With PBEsol, we obtain for interstitially dissolved B at the (103)[010] symmetric tilt boundary in C11b MoSi2 (solute concentration at the boundary of 1 atom/0.99 nm²) (remark: not checked against measurements) an energy of the solute at its most stable segregation site minus that at an interstitial site in bulk MoSi2 of -0.89 eV.